First-principles data

According to PBEsol ΔSCF on r2SCAN+rVV10 geometries, a surface Hf atom (bonded to 5 O, and to N of the adsorbate; 1.1 Å below the adsorbate-free surface's top heavy atom) beside the adsorbed product of the step Hf(NMe2)3* → Hf(NMe2)2* + NMe2* (earlier: Hf(NMe2)4 dissociates at its bond to NMe2) on clean monoclinic HfO2(-111) slab (surface coverage 0.76 nm⁻²) (remark: its lab check passed, but had no case like this; the product may have lower forms; less sure for a transition metal in a compound) has a core-level Hf 4f7/2 binding-energy shift (relative to the substrate's own line) of -0.03 eV.